KNaCuP2O7 (P21/c) by r2SCAN => computed least direct gap 1.97 eV
Na3Np2NbN6 (P-1) by r2SCAN => hole mass (at 4° from [01−1]) 11 m_e
RbEr(SO4)2 (P-3) by r2SCAN => volume 16.3 Å³ per atom
La2YPt4Ga3 (P-4m2) by r2SCAN => field gradient Vzz (La) 6.97 ×10²¹ V/m², field gradient's asymmetry (La) 0.56, quadrupole coupling size (La) 34.7 MHz, highest NQR line (La) 7.20 MHz, field gradient Vzz (Y) 6.96 ×10²¹ V/m², field gradient's asymmetry (Y) 0.00